Calculated properties

bare rutile SnO2(110), ordered monolayer of the phosphonic acid C12H11O3P (R-PO(OH)2 → RPO3H* + H*, R = biphenyl-4-yl, H* on a surface anion) by BEEF-vdW on rev-vdW-DF2 geometries (remark: not checked against measurements; sensitive to the slab's thickness; a small difference, which magnifies errors; at one density or more, a proton has passed between the heads, so the equation gives their average form; at one density or more, protons moved, so the layer isn't quite the equation's product) → reaction energy per added molecule (on going from 2.33 to 3.11 per nm², negative if favourable) -2.1 eV
clean Ir(111), ordered monolayer of the phosphonic acid C12H27O3P (R-PO(OH)2 → RPO3* + H2, R = dodecyl) by optB88-vdW on rev-vdW-DF2 geometries (remark: not checked against measurements; a thicker slab probably binds a little more strongly; a small difference, which magnifies errors) → reaction energy per added molecule (on going from 3.93 to 4.49 per nm², negative if favourable) -2.7 eV, reaction energy per added molecule (on going from 4.49 to 5.24 per nm², negative if favourable) -1.8 eV
bare hexagonal La2O3(0001), ordered monolayer of the amine C10H6F17N (R-NH2 → RNH2*, R = 1H,1H,2H,2H-perfluorodecyl) by BEEF-vdW on rev-vdW-DF2 geometries (remark: not checked against measurements; a small difference, which magnifies errors) → reaction energy per added molecule (on going from 2.49 to 2.99 per nm², negative if favourable) -2.1 eV, reaction energy per added molecule (on going from 2.99 to 3.74 per nm², negative if favourable) -1.2 eV
TiO2 (anatase, (101) surface, no adsorbates), ordered monolayer of the alcohol C10H5F17O (R-OH → RO* + H*, R = 1H,1H,2H,2H-perfluorodecyl, H* on a surface anion) by optB88-vdW on rev-vdW-DF2 geometries (remark: not checked against measurements; a small difference, which magnifies errors; at one density or more, protons moved, so the layer isn't quite the equation's product) → reaction energy per added molecule (on going from 2.07 to 2.58 per nm², negative if favourable) -2.9 eV, reaction energy per added molecule (on going from 2.58 to 3.45 per nm², negative if favourable) -2.0 eV
clean W(110), ordered monolayer of the thiol C18H38S (R-SH → RS* + ½ H2, R = octadecyl) by BEEF-vdW on rev-vdW-DF2 geometries (remark: not checked against measurements; a small difference, which magnifies errors) → reaction energy per added molecule (on going from 3.54 to 4.04 per nm², negative if favourable) -3.0 eV, reaction energy per added molecule (on going from 4.04 to 4.72 per nm², negative if favourable) -3.3 eV
unfunctionalized AlN(10-10), ordered monolayer of the carboxylic acid C12H24O2 (R-COOH → RCOO* + H*, R = undecyl, H* on a surface anion) by optB88-vdW on rev-vdW-DF2 geometries (remark: not checked against measurements; a small difference, which magnifies errors) → reaction energy per added molecule (on going from 2.59 to 3.24 per nm², negative if favourable) -6.1 eV, reaction energy per added molecule (on going from 3.24 to 4.32 per nm², negative if favourable) -3.6 eV
hydroxyl-terminated monoclinic HfO2(-111) (2.3 terminal + 2.3 bridging OH per nm²), ordered monolayer of the silanetriol C8H20O3Si (O-H* + R-Si(OH)3 → O-Si(OH)2R* + H2O, R = octyl) by rev-vdW-DF2 (remark: not checked against measurements; the silanes aren't cross-linked; a small difference, which magnifies errors; at one density or more, protons moved, so the layer isn't quite the equation's product; at one density or more, includes a rearrangement of the surface) → reaction energy per added molecule (on going from 2.29 to 4.58 per nm², negative if favourable) -1.1 eV
bare Ni(111), ordered monolayer of the thiol C12H10S (R-SH → RS* + ½ H2, R = biphenyl-4-yl) by BEEF-vdW on rev-vdW-DF2 geometries (remark: not checked against measurements; a small difference, which magnifies errors) → reaction energy per added molecule (on going from 3.21 to 3.85 per nm², negative if favourable) -1.5 eV, reaction energy per added molecule (on going from 3.85 to 4.81 per nm², negative if favourable) -0.9 eV
bare Ru(0001), ordered monolayer of the phosphonic acid C12H27O3P (R-PO(OH)2 → RPO3H* + ½ H2, R = dodecyl) by rev-vdW-DF2 (remark: not checked against measurements; a small difference, which magnifies errors) → reaction energy per added molecule (on going from 3.17 to 3.97 per nm², negative if favourable) -3.3 eV, reaction energy per added molecule (on going from 3.97 to 4.54 per nm², negative if favourable) -3.3 eV